Calculated properties

When an In atom (bonded to 4 O; to 5 O without the defect; 3.28 Å from the defect) at an O vacancy holding one H (charge -1; as H on metal; the missing O was bonded to 1 In, 1 Ga and 1 Zn; nearest metals Zn at 1.6 Å, Ga at 2.0 Å, In at 2.5 Å, Ga at 3.2 Å and Zn at 3.7 Å) in low-density amorphous InGaZnO₄ (4.75 g/cm³) is calculated with r²SCAN (remark: such values missed their lab check, which had only other elements; a learned potential made the glass; metals trap two of the electrons, and in HSE06 such forms are almost never as stable as charge +1), the quadrupole coupling C_Q of ¹¹⁵In is -247 MHz and the field-gradient asymmetry η is 0.23.